{"compound": "ScCs2Cl5", "space_group": "P4/mmm, #123", "system": "Se-on-Cl substitution (6-fold site), 1 of 20 replaced", "method": "HSE06", "remark": "doubtful: it includes the strain energy of another functional's geometry", "substitution energy E_sub [eV]": 3.0}
{"compound": "D019 InNi3", "system": "Na-on-In substitution, 1 of 6 replaced", "method": "PBEsol", "substitution energy E_sub [eV]": 2.6}
{"compound": "Sc2NiAl8", "space_group": "P4/mmm", "system": "Zr substituting for Sc, 1 in 8", "method": "r2SCAN", "substitution energy E_sub [eV]": -0.1}
{"compound": "Ni2As", "space_group": "Fm-3m", "system": "Fe substituting for Ni, 1 in 16", "method": "HSE06", "remark": "doubtful: it includes the strain energy of another functional's geometry", "substitution energy E_sub [eV]": -0.4}
{"compound": "Al6Ru", "space_group": "Cmcm, #63", "system": "Pd-on-Al substitution (site 3 of 3), 1 of 24 replaced", "method": "PBEsol", "substitution energy E_sub [eV]": -1.0}
{"compound": "SnTiTe4", "space_group": "I-4, #82", "system": "Sb-on-Sn substitution, 1 of 5 replaced", "method": "MS2", "remark": "doubtful: it includes the strain energy of another functional's geometry", "substitution energy E_sub [eV]": 0.7}
{"compound": "rutile germanium dioxide", "system": "Pt-on-Ge substitution, 1 of 8 replaced", "method": "r²SCAN+D3(BJ)", "substitution energy E_sub [eV]": 3.9}
{"compound": "Zn3Cd4S7", "space_group": "Imm2, #44", "system": "Sb-on-S substitution (site 4 of 7), 1 of 14 replaced", "method": "HSE06", "substitution energy E_sub [eV]": 3.0}
{"compound": "MoW2NbS8", "space_group": "P1, #1", "system": "Bi-on-W substitution (site 1 of 2), 1 of 6 replaced", "method": "rVV10", "substitution energy E_sub [eV]": 4.4}
{"compound": "Al2InC", "space_group": "P63/mmc, #194", "system": "Pb-on-In substitution, 1 of 8 replaced", "method": "HSE06", "substitution energy E_sub [eV]": 0.4}
{"compound": "Cu3Co2Hf3", "space_group": "P31m, #157", "system": "Rh-on-Co substitution, 1 of 6 replaced", "method": "r2SCAN", "substitution energy E_sub [eV]": -0.9}
{"compound": "Ga5AlN5As", "space_group": "Cm", "system": "P substituting for N (site 3 of 5), 1 in 15", "method": "LDA", "remark": "doubtful: it includes the strain energy of another functional's geometry", "substitution energy E_sub [eV]": 2.4}